1. MgZnO2 [P3m1], -1.5% biaxial strain in the (11-20) plane: PBE energy relative to the unstrained cell 3.088 meV/atom, mean in-plane stress, positive in tension -2.474 GPa
2. GaSbSe3, 2D form, +3% biaxial strain in its plane: PBE energy relative to the unstrained cell 15.99 meV/atom, mean in-plane stress, positive in tension 3.672 N/m